{"formula": "Ta2Ru5Si", "sg": "Pbam", "xc": "DFT (r2SCAN)", "remark": "metallic, and in good metals electrons carry most of the heat", "bulk modulus divided by modulus of rigidity": 2.17, "compressional wave velocity [km s⁻¹]": 5.98, "transverse sound velocity [km s⁻¹]": 3.19, "mean sound speed [km s⁻¹]": 3.57, "θD [K]": 438, "minimum lattice contribution to the thermal conductivity [W m⁻¹ K⁻¹]": 1.2}
{"formula": "TiTa₆Mo₂", "sg": "C2/m, #12", "xc": "DFT (r2SCAN)", "remark": "metallic, and in good metals electrons carry most of the heat", "bulk modulus divided by modulus of rigidity": 2.83, "compressional wave velocity [km s⁻¹]": 4.56, "transverse sound velocity [km s⁻¹]": 2.24, "mean sound speed [km s⁻¹]": 2.51, "θD [K]": 289, "minimum lattice contribution to the thermal conductivity [W m⁻¹ K⁻¹]": 0.75}
{"formula": "Sc2Ir3Sn2", "sg": "R3m", "xc": "DFT (r2SCAN)", "remark": "metallic, and in good metals electrons carry most of the heat", "bulk modulus divided by modulus of rigidity": 2.09, "compressional wave velocity [km s⁻¹]": 4.80, "transverse sound velocity [km s⁻¹]": 2.59, "mean sound speed [km s⁻¹]": 2.89, "θD [K]": 327, "minimum lattice contribution to the thermal conductivity [W m⁻¹ K⁻¹]": 0.80}
{"formula": "BaSr12Ag6", "sg": "Im-3", "xc": "DFT (r2SCAN)", "remark": "metallic, and in good metals electrons carry most of the heat", "bulk modulus divided by modulus of rigidity": 2.13, "compressional wave velocity [km s⁻¹]": 2.61, "transverse sound velocity [km s⁻¹]": 1.40, "mean sound speed [km s⁻¹]": 1.57, "θD [K]": 134, "minimum lattice contribution to the thermal conductivity [W m⁻¹ K⁻¹]": 0.25}
{"formula": "InVO(PO₄)", "sg": "P-1, #2", "xc": "r2SCAN+U", "bulk modulus divided by modulus of rigidity": 1.72, "compressional wave velocity [km s⁻¹]": 6.40, "transverse sound velocity [km s⁻¹]": 3.67, "mean sound speed [km s⁻¹]": 4.07, "θD [K]": 535, "minimum lattice contribution to the thermal conductivity [W m⁻¹ K⁻¹]": 1.5}
{"formula": "TiPd₅Sn", "sg": "P4/mmm, #123", "xc": "DFT (r2SCAN)", "remark": "metallic, and in good metals electrons carry most of the heat", "bulk modulus divided by modulus of rigidity": 2.43, "compressional wave velocity [km s⁻¹]": 4.96, "transverse sound velocity [km s⁻¹]": 2.56, "mean sound speed [km s⁻¹]": 2.86, "θD [K]": 334, "minimum lattice contribution to the thermal conductivity [W m⁻¹ K⁻¹]": 0.86}
{"formula": "TbAuIn", "sg": "P-62m", "xc": "DFT (r2SCAN)", "remark": "metallic, and in good metals electrons carry most of the heat", "bulk modulus divided by modulus of rigidity": 2.31, "compressional wave velocity [km s⁻¹]": 3.60, "transverse sound velocity [km s⁻¹]": 1.88, "mean sound speed [km s⁻¹]": 2.11, "θD [K]": 221, "minimum lattice contribution to the thermal conductivity [W m⁻¹ K⁻¹]": 0.51}
{"formula": "Ca₈PtN₄", "sg": "F-43m, #216", "xc": "DFT (r2SCAN)", "bulk modulus divided by modulus of rigidity": 4.65, "compressional wave velocity [km s⁻¹]": 4.59, "transverse sound velocity [km s⁻¹]": 1.87, "mean sound speed [km s⁻¹]": 2.12, "θD [K]": 224, "minimum lattice contribution to the thermal conductivity [W m⁻¹ K⁻¹]": 0.58}
{"formula": "CrZr₃S₈", "sg": "R-3m, #166", "xc": "r2SCAN+rVV10", "remark": "metallic, and in good metals electrons carry most of the heat", "bulk modulus divided by modulus of rigidity": 2.89, "compressional wave velocity [km s⁻¹]": 3.91, "transverse sound velocity [km s⁻¹]": 1.90, "mean sound speed [km s⁻¹]": 2.14, "θD [K]": 228, "minimum lattice contribution to the thermal conductivity [W m⁻¹ K⁻¹]": 0.55}
{"formula": "Bi(N3)3", "sg": "P-1", "xc": "r2SCAN+rVV10", "bulk modulus divided by modulus of rigidity": 1.78, "compressional wave velocity [km s⁻¹]": 3.32, "transverse sound velocity [km s⁻¹]": 1.88, "mean sound speed [km s⁻¹]": 2.09, "θD [K]": 262, "minimum lattice contribution to the thermal conductivity [W m⁻¹ K⁻¹]": 0.70}
{"formula": "Sc₄NiIrCu₂", "sg": "R-3m, #166", "xc": "DFT (r2SCAN)", "remark": "metallic, and in good metals electrons carry most of the heat", "bulk modulus divided by modulus of rigidity": 2.39, "compressional wave velocity [km s⁻¹]": 5.11, "transverse sound velocity [km s⁻¹]": 2.65, "mean sound speed [km s⁻¹]": 2.96, "θD [K]": 346, "minimum lattice contribution to the thermal conductivity [W m⁻¹ K⁻¹]": 0.89}
{"formula": "LiMnVF₆", "sg": "P321, #150", "xc": "r2SCAN+U", "bulk modulus divided by modulus of rigidity": 2.32, "compressional wave velocity [km s⁻¹]": 5.98, "transverse sound velocity [km s⁻¹]": 3.13, "mean sound speed [km s⁻¹]": 3.50, "θD [K]": 465, "minimum lattice contribution to the thermal conductivity [W m⁻¹ K⁻¹]": 1.4}